First-principles data

- Cl at the Σ7 (321)[-111] symmetric tilt grain boundary in fcc Ir, substituting for Ir, 1.21 solute atoms per nm²: r2SCAN minimum Cl-Ir distance 2.34 angstrom, q_Bader(Cl solute) -0.33 e, increase in normal expansion over the pure, solute-free grain boundary 0.04 angstrom